Simulation summary

* a free-standing (001) film of 6 cation layers cut from polar orthorhombic (Pca21) ZrO2, polar axis c, with 2 HCl taken up on each face per 27 Å² cell, faces named by its polarization as cut: r2SCAN+rVV10 (remark: not checked against measurements; the film left that phase as it relaxed, and what it became depends on the search; rough, as the bare film leaves this phase) [E(slab + n HCl) − E(bare slab) − n E(HCl)]/n -1.763 eV